First-principles data

As2Ga3P (P3m1, No. 156), neutral P_Ga center (site 3 of 6), 36 atoms per supercell, pure elements as reference by PET-OMat-S (machine-learned potential) -> formation energy 2.34 eV
cuprite-type Ag2O(111) surface, 5.6 Å thick by GGA-PBE -> ionization potential (IP) 5.41 eV